Computed values

SrMg₆AlIn (space group P4mm, #99) was studied in r²SCAN, where its density equals 2.778 g cm⁻³, its average nearest-neighbor distance ⟨dNN⟩ equals 2.975 Å, its lattice constant a equals 4.642 Å, its cell length c equals 10.41 Å, its Al–neighbour distance averaged over the 5 closest atoms equals 2.801 Å and its In–neighbour distance averaged over the 5 closest atoms equals 2.873 Å.